formula  space group  system  functional  nearest-neighbor Sb–Si distance (4 Si atoms) [Å]  Sb–Si bond-stretching force constant (4 nearest Si neighbours) [eV/Å²]
zinc-blende GeSi  F-43m  Sb_Ge center, ordered cell, defect charge +1  GGA-PBEsol  2.57  6.8